Task: estimate the r2SCAN+rVV10 result for VCoTe4 (Pmn21, #31).
Answer: magnetic moment 0.16 μB/atom

Task: estimate the r2SCAN+rVV10 shifted to the HSE06 gap result for SmNa3Br6 (R-3, #148) (remark: 4f levels left out).
Answer: onset of direct absorption at 1 per μm 5.70 eV, calculated onset above band gap 0.12 eV, onset of direct absorption at 10 per μm 5.74 eV, direct absorption at 589 nm 0.00 per μm and efficiency of an ideal solar cell 0.5 μm thick by direct absorption 0.0 %

Q: What does r²SCAN give for Pd3NiLa2As4 (P-4m2, #115)?
A: The plasma frequency is 3.73 eV, the rms Fermi velocity is 5.58 ×10⁵ m/s, the resistivity times mean free path is 20.4 ×10⁻¹⁶ Ω m², the lowest plasma frequency is 2.47 eV, the highest plasma frequency is 4.23 eV and the resistivity times mean free path along best axis is 15.7 ×10⁻¹⁶ Ω m².

Q: What does r²SCAN give for CaZn5Al7 (Imm2)?
A: The states at the Fermi level is 0.37 per eV per atom.

Q: What does r²SCAN give for Ta3Mn4Al (P4/mmm)?
A: The volume is 14.6 Å³/atom.

Q: What does r²SCAN give for Al9Cu3Ca2 (C2/c, #15)?
A: The nearest neighbours (Cu–Al) is 2.55 Å and the nearest neighbours (Ca–Al) is 3.05 Å.

Task: estimate the r2SCAN+rVV10 result for PuTbPBr2 (P3m1, #156).
Answer: volume 27.6 Å³/atom

Task: estimate the r2SCAN+rVV10 result for Np3LaK4Te8 (R-3m, #166).
Answer: volume 37.2 Å³/atom

Q: What does r²SCAN give for GaNiCoV (I-4m2, #119)?
A: The plasma frequency is 2.69 eV, the rms Fermi velocity is 2.08 ×10⁵ m/s, the resistivity times mean free path is 15.4 ×10⁻¹⁶ Ω m², the lowest plasma frequency is 2.42 eV, the highest plasma frequency is 3.17 eV and the resistivity times mean free path along best axis is 11.6 ×10⁻¹⁶ Ω m².

Q: What does r²SCAN give for La2Ir4PdAs3 (P-4m2)?
A: The formation energy is -0.78 eV/atom.

Task: estimate the r2SCAN+rVV10 result for CuSrSbSe3 (P21/m, #11).
Answer: nearest neighbours (Cu–Se) 2.46 Å, nearest neighbours (Sb–Se) 2.84 Å and nearest neighbours (Sr–Se) 3.12 Å

Task: estimate the r2SCAN+U result for NiMgP4O12 (C2/c, #15).
Answer: distance to the next valence band of its spin 0.02 eV

Q: What does r²SCAN give for Pd2RhCaB (P4/mmm, #123)?
A: The daylight through a 10 nm film is 17 %, the width of hyperbolic range is 0.00 eV and the mean interband ε2 from 800 to 2500 nm is 26.

Task: estimate the r²SCAN result for CsCdS3C3N3 (P21/c, #14).
Answer: nearest neighbours (C–N) 1.17 Å, nearest neighbours (C–S) 1.63 Å, nearest neighbours (Cd–N) 2.29 Å, nearest neighbours (Cd–S) 2.70 Å and nearest neighbours (Cs–N) 3.23 Å

Task: estimate the HSE result for IrAg3Br7 (Cm, #8).
Answer: sizes of the largest moments within atomic spheres (Br) 0.18 μB and sizes of the largest moments within atomic spheres (Ag) 0.14 μB

Q: What does r2SCAN+rVV10 give for Bi2Sc3Te (C2/m, #12)?
A: The resistivity times mean free path along worst axis is 26.9 ×10⁻¹⁶ Ω m².